Computed values

When rhombohedral B$_2$MgO$_6$Ra$_2$ [R$\bar{3}$m] is calculated with DFT (r2SCAN), the energy above hull is 0.0 meV/atom, the cohesive energy is 6.03 eV/atom, the density is 6.78 g/cm³ and the formation energy with spin-orbit coupling is -2.928 eV/atom.
When monoclinic Br$_8$K$_2$Sr$_3$ [C2/m] is calculated with r2SCAN+rVV10, the hole mass (at 6° from the normal to the bc plane) is 5.1 m_e, the hole mass (along b) is 8.5 m_e and the hole mass (at 6° from c) is 29 m_e.
When Ag3ZnAl4 [Immm] is calculated with DFT (r2SCAN), the states at the Fermi level is 0.29 per eV per atom.
We ran r2SCAN+rVV10 on CsNa2BS3 [Pmmn] and found that its energy above hull is 0.0 meV/atom, its cohesive energy is 3.84 eV/atom and its density is 2.77 g/cm³.
When orthorhombic AsHgS$_3$Tl [Cmce] is calculated with r2SCAN+rVV10, the nearest neighbours (As–S) is 2.23 Å, the nearest neighbours (Hg–S) is 2.49 Å and the nearest neighbours (Tl–S) is 3.10 Å.
When tetragonal CCuMnY$_2$ [P4/mmm] is calculated with DFT (r2SCAN), the interband ε2 (3 eV) is 10 and the interband ε2 (5 eV) is 5.5.
When monoclinic PuSnTe$_4$Tl$_2$ [P2/m] is calculated with r2SCAN+rVV10, the band centre from the Fermi level (filled shells, Te 5p) is -2.12 eV.
When tetragonal Ag$_4$SrZn$_2$ [I4/mmm] is calculated with DFT (r2SCAN), the nearest neighbours (Zn–Zn) is 2.67 Å, the nearest neighbours (Ag–Ag) is 2.77 Å and the nearest neighbours (Sr–Ag) is 3.06 Å.
We ran r2SCAN+U+rVV10 on monoclinic Cl$_8$MoRbTl$_2$ [P2/m] and found that its sizes of spin moments (with spin-orbit coupling, Tl) is 0.19 μB and its sizes of spin moments (with spin-orbit coupling, Mo) is 1.92 μB.
When monoclinic GePtTe$_4$ [C2/m] is calculated with r2SCAN+rVV10, the band centre from the Fermi level (filled shells, Te 5s) is -11.66 eV, the electrons per atom (filled shells, Te 5p) is 4.1 and the band centre from the Fermi level (filled shells, Te 5p) is -3.44 eV.
When Ti4MnN2 [Cmcm] is calculated with DFT (r2SCAN), the states at the Fermi level per eV per atom of its element (Ti 3d) is 0.41, the states at the Fermi level per eV per atom of its element (Mn 3d) is 0.51 and the states at the Fermi level per eV per atom of its element (N 2p) is 0.049.
When C15H12BrFN2O4 [P1] is calculated with r2SCAN+rVV10, the electron density of states mass is 8.9 m_e, the effective density of conduction states at 300 K is 6.6e+20 per cm³, the distance to the next conduction band is 0.16 eV, the hole mass is 19 m_e, the hole density of states mass is 14 m_e and the effective density of valence states at 300 K is 1.4e+21 per cm³.
We ran DFT (r2SCAN) on monoclinic AgAuPt [C2/m] and found that its states at Fermi level with spin-orbit coupling is 0.39 per eV per atom.
When monoclinic C$_{22}$H$_{42}$Cl$_4$N$_4$Pd [C2/m] is calculated with r2SCAN+rVV10, the electron density of states mass is 19 m_e, the effective density of conduction states at 300 K is 2e+21 per cm³, the distance to the next conduction band is 1.82 eV, the hole density of states mass is 27 m_e, the effective density of valence states at 300 K is 3.5e+21 per cm³ and the distance to the next valence band is 0.00 eV.
We ran r2SCAN+rVV10 on monoclinic Nd(NO$_3$)(SO$_4$)·3H$_2$O [P2$_1$/m] and found that its electrons per atom (filled shells, N 2p) is 1.8, its band centre from the valence band top (filled shells, N 2p) is -7.90 eV, its electrons per atom (filled shells, H 1s) is 0.4, its band centre from the valence band top (filled shells, H 1s) is -6.64 eV, its electrons per atom (filled shells, Nd 5d) is 1.1 and its band centre from the valence band top (filled shells, Nd 5d) is -3.62 eV.
When monoclinic AgF$_5$Tc [C2/c] is calculated with DFT (r2SCAN), the electron mass (along c) is 0.52 m_e, the electron mass (normal to the bc plane) is 24 m_e and the electron mass (along b) is 41 m_e.
When BaAg10Ga2 [Fmmm] is calculated with DFT (r2SCAN), the reflectance (450 nm) is 70 %, the reflectance (550 nm) is 76 %, the reflectance (633 nm) is 79 % and the reflectance (650 nm) is 79 %.
We ran DFT (r2SCAN) on tetragonal BHfNiRu$_2$ [P4/mmm] and found that its permittivity at 633 nm (ε1) is 14 and its permittivity at 633 nm (ε2) is 21.
When rhombohedral Fe$_3$Ta$_2$V [R$\bar{3}$m] is calculated with DFT (r2SCAN), the net magnetic moment is 0.00 μB/atom.
We ran hybrid DFT (HSE06) on tetragonal Cr$_2$O$_8$PaTi [I$\bar{4}$m2] and found that its calculated band gap is 2.26 eV.
When orthorhombic Al$_7$Fe$_2$LaMg [Pbam] is calculated with DFT (r2SCAN), the volume is 17.2 Å³/atom.
We ran DFT (r2SCAN) on cubic Al$_3$CHf$_3$ [Fd$\bar{3}$m] and found that its mean Bader basin volume (Hf) is 15.0 Å³, its mean Bader basin volume (Al) is 18.7 Å³ and its mean Bader basin volume (C) is 13.8 Å³.
We ran DFT (r2SCAN) on Er2Fe12P7 [Pm] and found that its volume is 12.7 Å³/atom.
When cubic AgAu$_2$In [Fm$\bar{3}$m] is calculated with DFT (r2SCAN), the unscreened plasma energy of free electrons is 8.49 eV, the plasmonic quality −ε1/ε2 at 633 nm is 0.79, the sunlight absorbed by an opaque piece is 20 %, the daylight through a 10 nm film is 25 % and the mean interband ε2 from 800 to 2500 nm is 24.